First-principles data

GdYO₂ [R3̄m] by r²SCAN -> real part of the relative permittivity at 633 nm -2.0, ε″(633 nm) 7.3
Sc4AsP2S [P2/m] by r²SCAN -> real part of the relative permittivity at 633 nm 8.4, ε″(633 nm) 8.2
MoCoP₂ [P6₃/mmc] by r²SCAN -> real part of the relative permittivity at 633 nm 5.1, ε″(633 nm) 20
Pt₅CuZn₆ [Cmmm] by r²SCAN -> real part of the relative permittivity at 633 nm -7.5, ε″(633 nm) 12
Y3ScPt12 [P4/mmm] by r²SCAN -> real part of the relative permittivity at 633 nm 22, ε″(633 nm) 22
Pd₇Ag [Fm3̄m] by r²SCAN -> real part of the relative permittivity at 633 nm -13, ε″(633 nm) 17
Sc₂Zn₃Ga₄ [Cmce] by r²SCAN -> real part of the relative permittivity at 633 nm -5.7, ε″(633 nm) 27
ZrMoGe [Pnma] by r²SCAN -> real part of the relative permittivity at 633 nm 7.5, ε″(633 nm) 23
Co₄Ni [Immm] by r²SCAN -> real part of the relative permittivity at 633 nm -11, ε″(633 nm) 20
AgBi2 [C2/m] by r2SCAN+rVV10 -> real part of the relative permittivity at 633 nm -22, ε″(633 nm) 20
PdAgAl₂ [P4/mmm] by r²SCAN -> real part of the relative permittivity at 633 nm -0.57, ε″(633 nm) 20
NiPdCuGa [F4̄3m] by r²SCAN -> real part of the relative permittivity at 633 nm -3.7, ε″(633 nm) 15